DFT results

When α-NbO₂ (space group I4₁/a, tetragonal) is calculated with B1WC, the calculated lowest direct bandgap is 1.644 eV. We ran MS-B86bl on WPd₂Pt (space group I4/mmm, tetragonal) and found that its DOS within ~0.2 eV of EF is 0.552 states/eV per atom and its average Fermi velocity is 4.796 10⁵ m/s. We ran GGA-PBEsol on CaCoSb₂ (space group P4/nmm, tetragonal) (under an applied pressure of 8 GPa) and found that its DOS within ~0.2 eV of EF is 0.546 states/eV per atom, its spin polarization near EF is 11.49 %, its highest spin magnetic moment among all atomic sites is 0.507 Bohr magnetons and its μ_orb of the most magnetic element is 0.035 Bohr magnetons. We ran DFT-LDA on CSi₇ (space group P4̄m2, tetragonal) (+3% uniaxial strain parallel to [110]) and found that its DOS within ~0.2 eV of EF is 0.046 states/eV per atom.